Calculated properties

We ran r2SCAN meta-GGA on Fe5Ir (Cmmm) and found that its ε2^inter(3 eV) is 16 and its ε2^inter(5 eV) is 6.9.
We ran r2SCAN meta-GGA on Y2AgGe2 (P4/mbm) and found that its Y 4d PDOS per atom integrated over occupied states is 2.1, its normalized first moment of the occupied Y 4d projected density of states about EF is -2.22 eV, its Ag 4d PDOS per atom integrated over occupied states is 9.7, its normalized first moment of the occupied Ag 4d projected density of states about EF is -4.94 eV, its Ge 4s PDOS per atom integrated over occupied states is 1.4 and its normalized first moment of the occupied Ge 4s projected density of states about EF is -8.74 eV.
When GaIn2S6Y (C2/c) is calculated with HSE06 hybrid DFT, the calculated direct gap Eg^dir is 2.78 eV and the calculated SOC-corrected band gap is 2.75 eV.
When Cl4Cs6O (R-3c) is calculated with r2SCAN+rVV10 shifted to the HSE06 gap, the RI (long-wavelength limit) is 1.67, the clamped-ion dielectric permittivity ε(∞) is 2.77, the refractive index at 589 nm is 1.69, the birefringence in the long-wavelength limit is 0.004, the birefringence (λ = 589 nm) is 0.005 and the Abbe number (νd) is 30.
When C4H7BrINS2 (Cc) is calculated with r2SCAN+rVV10, the S 3p PDOS per atom integrated over occupied states is 4.0, the band center ε_3p − E_VBM of occupied S states is -2.80 eV, the I 5p PDOS per atom integrated over occupied states is 4.8, the band center ε_5p − E_VBM of occupied I states is -1.67 eV, the Br 4p PDOS per atom integrated over occupied states is 5.5 and the band center ε_4p − E_VBM of occupied Br states is -1.09 eV.
We ran r2SCAN meta-GGA on IS8Si2Tb3 (C2/c) (remark: 4f levels left out) and found that its energy above the convex hull is 13 meV atom⁻¹, its crystal density is 4.80 g cm⁻³ and its formation energy with SOC is -1.628 eV per atom. Measurements on IS8Si2Tb3 (C2/c) find a density of 4.858 g/cm³ (single crystal, calculated from X-ray cell).
We ran r2SCAN meta-GGA on KNa2Ag3P2 (R-3m) and found that its K 3p PDOS per atom integrated over occupied states is 6.0, its band center ε_3p − E_VBM of occupied K states is -14.71 eV, its Ag 4d PDOS per atom integrated over occupied states is 9.8, its band center ε_4d − E_VBM of occupied Ag states is -4.68 eV, its P 3p PDOS per atom integrated over occupied states is 4.4 and its band center ε_3p − E_VBM of occupied P states is -1.98 eV.
We ran r2SCAN+rVV10 on Se5TeY5 (C2/m) and found that its mean net atomic charge of Y from Bader analysis is 1.78 e, its mean net atomic charge of Te from Bader analysis is -1.59 e and its mean net atomic charge of Se from Bader analysis is -1.46 e.
When YPuO4 (P4/mmm) is calculated with HSE06 hybrid DFT, the calculated bandgap energy is 1.5 eV.
We ran HSE06 hybrid DFT on Cu2Au5Al (Pbam) and found that its calculated bandgap energy is 0.0 eV.
When YI2 (R3m) is calculated with HSE06 hybrid DFT, the calculated direct gap Eg^dir is 0.94 eV and the calculated SOC-corrected band gap is 0.91 eV.
We ran r2SCAN+rVV10 on BBr3Cs (Pnnm) and found that its mean Bader atomic volume of cesium is 36.6 Å^3, its mean Bader atomic volume of boron is 5.7 Å^3 and its mean Bader atomic volume of bromine is 36.2 Å^3.